Computed values

When the point defect Bi_Ta in 1T-TaS2 (11.1% Bi) is calculated with r2SCAN+D3(BJ), the lattice constant a is 3.463 Å, the lattice constant c is 5.843 Å, the mean distance from the doped site to its 6 nearest neighbours is 2.660 Å and the change in volume per atom is 4.545 %.
When the (11-20) facet of Zr2RuFeSe2 (R3m) (4.2 Å film) is calculated with PBE (remark: doubtful), the mean distance to the nearest neighbour is 2.382 Å, the distance between the film's outermost nuclei is 2.183 Å and the shortest distance between two atoms is 2.284 Å.